When gaseous Zr(OiPr)3 (name: triisopropoxozirconium) is calculated with binary-encounter-Bethe (BEB) theory on G0W0 levels//ωB97X-D3(BJ) (remark: not checked against measurements), the peak total electron-impact ionization cross section is 37.5 Å² and the electron energy at the peak of the ionization cross section is 76 eV.